DFT results

## Si3GeC4 (Amm2), at 12 GPa
MACE-MPA-0 (machine-learned potential) results
volume per atom: 10.9 Å^3/atom

## Sc2TiBiO6 (R3)
LDA results
remark: doubtful: it includes the strain energy of another functional's geometry
E_f: -3.02 eV atom⁻¹